Calculated properties

- W$_5$Ir$_4$Ni (P4/mmm), (101)-oriented surface, 10.8 Å slab: SOGGA DOS near E$_F$ (about ±0.2 eV) 0.769 states/eV per atom
- Ti$_4$CrAlN$_2$ (P$\bar{6}$m2), (11$\bar{2}$0)-oriented surface, 4.4 Å slab: r2SCAN meta-GGA DOS near E$_F$ (about ±0.2 eV) 0.591 states/eV per atom, spin polarization around the Fermi energy 1.05 %, maximum spin magnetic moment on a single atom 2.935 Bohr magnetons
- Y3Pd2Ga3Ge (P-62m): SCAN+rVV10 DOS near E$_F$ (about ±0.2 eV) 0.321 states/eV per atom
- SrPdNiAl$_5$ (Imm2): r2SCAN meta-GGA DOS near E$_F$ (about ±0.2 eV) 0.310 states/eV per atom
- Sr2Pt4Si3 (I-4m2), (100) surface, 6.2 Å film: HSE06 hybrid DFT DOS near E$_F$ (about ±0.2 eV) 0.487 states/eV per atom
- La$_4$HfAs$_5$ (I4): HSE06 hybrid DFT DOS near E$_F$ (about ±0.2 eV) 0.198 states/eV per atom
- Pt$_2$PdB (Cmcm), (110)-oriented surface, 9.7 Å slab: r2SCAN+rVV10 DOS near E$_F$ (about ±0.2 eV) 0.557 states/eV per atom
- AgInSn$_2$ (P4/mmm), (110)-oriented surface, 9.3 Å slab: MS-B86bl DOS near E$_F$ (about ±0.2 eV) 0.428 states/eV per atom